DFT results

Ta$_2$VScO$_8$ (P2, No. 3), +3% biaxial strain in the (001) plane; HSE06 hybrid DFT; net magnetization: 0.17 μ_B/atom
CuUSb (P6$_3$/mmc, No. 194); HSE06 hybrid DFT; net magnetization: 0.99 μ_B/atom
TiVFeCo (F-43m), -1.6% biaxial strain in the (001) plane; DFT (PBEsol); net magnetization: 0.42 μ_B/atom
Ba2IrCuO6 (I4/m), +3% biaxial strain in the (100) plane, other dimensions held; HSE06 hybrid DFT (remark: doubtful); net magnetization: 0.00 μ_B/atom
Y3Ni2MnAl3 (P-62m), spins 120° spiral; DFT (PBEsol); net magnetization: 0.00 μ_B/atom
Al$_5$Cr$_2$V$_2$ (Immm, No. 71); r2SCAN meta-GGA (remark: doubtful); net magnetization: 0.22 μ_B/atom
PrRbS$_2$ (R$\bar{3}$m, No. 166); DFT (PBEsol); net magnetization: 0.50 μ_B/atom
SnCr$_2$FeO$_6$ (R3, No. 146); r2SCAN meta-GGA; net magnetization: 0.20 μ_B/atom